PBEsol predicts that CaCu₂O₃ (space group Pmmn) (uniaxial strain ε = +3% along [100]) has an electronic DOS in a window of about ±0.4 eV centered on the Fermi energy of 0.290 states/eV per atom, an energy relative to the unstrained structure of 4.916 meV per atom and a σ (uniaxial, tension positive) of 4.285 GPa.
r2SCAN+rVV10 gives Cr3MnSe8 (space group R-3m) (-4.5% biaxial strain in the (0001) plane) an electronic DOS in a window of about ±0.4 eV centered on the Fermi energy of 0.423 states/eV per atom, a spin polarization near the Fermi level of 62.83 %, a max. atomic spin moment ms of 3.208 Bohr magnetons, an energy relative to the unstrained structure of 29.91 meV per atom and a mean in-plane stress σ∥ (positive = tensile) of -5.008 GPa.
PBEsol gives Nb₂Ni (space group Fmmm) (ordered variant in Fmmm) an electronic DOS in a window of about ±0.4 eV centered on the Fermi energy of 0.852 states/eV per atom.
PBEsol gives RuCo2Ni2Si10 (space group R3m) (at 12 GPa) an electronic DOS in a window of about ±0.4 eV centered on the Fermi energy of 0.253 states/eV per atom.